Computed values

compound, functional, formation energy [eV/atom]
cubic perovskite KOsO3, r2SCAN, -1.4